DFT results

Task: estimate the r2SCAN+U result for NiTa2O6 (space group P-1) (remark: the magnetic order is undecided).
Answer: net magnetic moment μ 0.2 μB/atom

Q: What does r²SCAN give for CsBi4Se7 (space group C2/m)?
A: The net magnetic moment μ is 0.0 μB/atom.

Task: estimate the r2SCAN+rVV10 result for MoAlB MAB phase.
Answer: net magnetic moment μ 0.0 μB/atom

Q: What does r²SCAN give for Sr24Hf5SnO36 (space group P-3)?
A: The net magnetic moment μ is 0.0 μB/atom.